DFT results

- aqueous-phase scission of the silicon–oxygen bond in Si(OH)2F-OSi(OH)3 (a molecular model for SiO2) by the OH⁻ ion, 6 further explicit waters, etchant at 1 mol/L, associative path: ωB97M-V/SMD//B3LYP-D4 (remark: this method missed its lab check) Gibbs free energy of activation ΔG‡ at 25 °C for the greatest climb from the reactants or any previously reached minimum 43.6 kJ/mol, log10 k (Eyring, per bond, k in s⁻¹, 25 °C, 1 M etchant) 5.2